Calculated properties

crystal; space group; system; method; remark; result
cubic W; Im-3m, No. 229; free-standing 0.86 nm diameter [111] nanowire, periodic cell containing 10 atoms; RPBE on rescaled r2SCAN geometries; this method missed its lab check on elements' work functions; work function 4.12 eV
the gas-phase dissociative ionization e⁻ + PH2(OMe) → PH(OMe) + H⁺ + 2 e⁻; -; -; PBE0-D3(BJ)//ωB97X-D3(BJ); not checked against measurements; thermodynamic threshold energy at 0 K 16.80 eV
the gas-phase reaction SnCl3(NEt2) → SnCl2(NEt2) + Cl; -; -; a collision-limit estimate on PBE0-D3(BJ); not checked against measurements; "log10(k∞,max/s⁻¹) at 200 °C -17.6; log10(k∞,max/s⁻¹) at 300 °C -11.5; log10(k∞,max/s⁻¹) at 400 °C -7.2"
initially clean Ru(0001) after adsorption of 11.9 N atoms per nm²; -; reaction 1/2 N2(g) → N(surface), 0.76 nm² surface cell; r2SCAN+rVV10; "this method missed its lab check; a rebuilt layer, which a real surface needn't reach"; "average reaction energy from zero to this coverage -0.39 eV; coverage-averaged reaction energy, 7.9 nm⁻² → this coverage 0.40 eV"